First-principles data

Task: estimate the CCSD(T)//ωB97X-D3(BJ) result for the gas-phase dissociative ionization e⁻ + Fe(CO)(NO) → Fe(NO) + CO⁺ + 2 e⁻ (remark: not checked against measurements; some of this molecule's thresholds have a large triples correction; a ground state's spin is unsure).
Answer: thermodynamic threshold energy at 0 K 15.55 eV

Task: estimate the CCSD(T)//ωB97X-D3(BJ) result for the gas-phase dissociative electron attachment e⁻ + HNEtMe → NEtMe + H⁻ (parent molecule: ethylmethylamine) (remark: not checked against measurements).
Answer: thermodynamic threshold energy at 0 K 3.23 eV

Q: What does B2GP-PLYP-D3(BJ)//ωB97X-D3(BJ) give for dissociative electron capture by gaseous HNiPr$_2$ to give NiPr$_2$⁻ and atomic hydrogen (parent molecule: diisopropylamine) (remark: not checked against measurements)?
A: The thermodynamic threshold energy at 0 K is 3.16 eV.

Q: What does r²SCAN-D4//ωB97X-D3(BJ) give for the gas-phase ion-pair formation e⁻ + MoO2(Me-amd)2 → MoO2(Me-amd)⁺ + Me-amd⁻ + e⁻ (Me-amd: N,N'-dimethylacetamidinato) (remark: not checked against measurements)?
A: The thermodynamic threshold energy at 0 K is 8.39 eV.

Q: What does ωB97M-V//ωB97X-D3(BJ) give for the gas-phase dissociative ionization e⁻ + HfCp(OH) → HfCp + OH⁺ + 2 e⁻ (remark: not checked against measurements; spin-contaminated)?
A: The thermodynamic threshold energy at 0 K is 18.73 eV.

Task: estimate the ωB97M-V//ωB97X-D3(BJ) result for the gas-phase ion-pair formation e⁻ + Mg(tBu)Cl → Mg(tBu)⁺ + Cl⁻ + e⁻ (remark: not checked against measurements).
Answer: thermodynamic threshold energy at 0 K 7.45 eV

Q: What does PBE0-D3(BJ)//ωB97X-D3(BJ) give for the gas-phase EI fragmentation pathway SiHFCl + e⁻ → SiHCl + F⁺ + 2e⁻ (remark: not checked against measurements)?
A: The thermodynamic threshold energy at 0 K is 22.57 eV.

Task: estimate the B2GP-PLYP-D3(BJ)//ωB97X-D3(BJ) result for the gas-phase dissociative electron attachment e⁻ + AlMe2(CH2tBu) → AlMe(CH2tBu)⁻ + CH3 (remark: not checked against measurements).
Answer: thermodynamic threshold energy at 0 K 2.54 eV

Task: estimate the ωB97M-V//ωB97X-D3(BJ) result for the gas-phase dissociative electron attachment e⁻ + EtPO3H2 → CH3CH2PO2OH⁻ + H (parent molecule: ethylphosphonic acid) (remark: not checked against measurements).
Answer: thermodynamic threshold energy at 0 K 0.86 eV

Task: estimate the r²SCAN-D4//ωB97X-D3(BJ) result for dissociative electron capture by gaseous ZrH$_2$Cl to give ZrHCl⁻ and atomic hydrogen (remark: not checked against measurements; a structure keeps a stray imaginary mode).
Answer: thermodynamic threshold energy at 0 K 2.05 eV

Q: What does r²SCAN-D4//ωB97X-D3(BJ) give for the gas-phase dissociative electron attachment e⁻ + MnCpF → MnCp + F⁻ (remark: not checked against measurements)?
A: The thermodynamic threshold energy at 0 K is 2.10 eV.

Q: What does PBE0-D3(BJ)//ωB97X-D3(BJ) give for the gas-phase dissociative ionization e⁻ + TiCl2(OtBu) → TiCl2 + OtBu⁺ (rearranged) + 2 e⁻ (remark: not checked against measurements)?
A: The thermodynamic threshold energy at 0 K is 10.48 eV.

Q: What does B2GP-PLYP-D3(BJ)//ωB97X-D3(BJ) give for the gas-phase EI fragmentation pathway AlCl(AsH$_3$) + e⁻ → [AlCl]⁺ + AsH$_3$ + 2e⁻ (remark: not checked against measurements)?
A: The thermodynamic threshold energy at 0 K is 9.25 eV.

Task: estimate the PBE0-D3(BJ)//ωB97X-D3(BJ) result for the gas-phase ion-pair formation e⁻ + 2-C4F6 → CF3CC⁻ + CF3⁺ + e⁻ (parent molecule: hexafluoro-2-butyne) (remark: not checked against measurements).
Answer: thermodynamic threshold energy at 0 K 10.41 eV

Task: estimate the B2GP-PLYP-D3(BJ)//ωB97X-D3(BJ) result for formation of rearranged TeO$_2$(OH)⁺ from TeO$_2$(OH)$_2$ by electron impact in the gas phase (other products: OH + 2e⁻) (remark: not checked against measurements).
Answer: thermodynamic threshold energy at 0 K 12.12 eV

Task: estimate the CCSD(T)//ωB97X-D3(BJ) result for the gas-phase dissociative ionization e⁻ + GeHMeCl → GeHMe + Cl⁺ + 2 e⁻ (remark: not checked against measurements).
Answer: thermodynamic threshold energy at 0 K 15.95 eV

Task: estimate the ωB97M-V//ωB97X-D3(BJ) result for the gas-phase dissociative ionization e⁻ + SiH(NCO) → Si(NCO) + H⁺ + 2 e⁻ (remark: not checked against measurements).
Answer: thermodynamic threshold energy at 0 K 16.59 eV

Task: estimate the r²SCAN-D4//ωB97X-D3(BJ) result for the gas-phase ion-pair dissociation e⁻ + GeHI → GeI⁺ + H⁻ + e⁻ (remark: not checked against measurements).
Answer: thermodynamic threshold energy at 0 K 9.28 eV

Task: estimate the r²SCAN-D4//ωB97X-D3(BJ) result for the gas-phase dissociative electron attachment e⁻ + SbMe2(NHMe) → SbMe(NHMe)⁻ + CH3 (remark: not checked against measurements).
Answer: thermodynamic threshold energy at 0 K 1.44 eV

Q: What does PBE0-D3(BJ)//ωB97X-D3(BJ) give for dissociative electron capture by gaseous HONO to give N(OH)⁻ and atomic oxygen (parent molecule: nitrous acid) (remark: not checked against measurements)?
A: The thermodynamic threshold energy at 0 K is 5.66 eV.

Task: estimate the CCSD(T)//ωB97X-D3(BJ) result for dissociative electron capture by gaseous HfF$_2$(NH$_3$) to give HfF(NH$_3$) + F⁻ (remark: not checked against measurements; the spin-orbit correction may lower a closed shell slightly too much).
Answer: thermodynamic threshold energy at 0 K 3.45 eV

Q: What does PBE0-D3(BJ)//ωB97X-D3(BJ) give for the process e⁻ + SiF$_2$(NH$_3$) → SiF$_2$⁻ + NH$_3$ (DEA, gas phase) (remark: not checked against measurements)?
A: The thermodynamic threshold energy at 0 K is 0.27 eV.

Task: estimate the r²SCAN-D4//ωB97X-D3(BJ) result for the gas-phase dissociative ionization e⁻ + S2 → S⁺ + S + 2 e⁻ (parent molecule: disulfur) (remark: not checked against measurements).
Answer: thermodynamic threshold energy at 0 K 15.13 eV

Q: What does CCSD(T)//ωB97X-D3(BJ) give for the gas-phase dissociative ionization e⁻ + GaH2(NHtBu) → GaH2⁺ + NHtBu + 2 e⁻ (remark: not checked against measurements)?
A: The thermodynamic threshold energy at 0 K is 10.84 eV.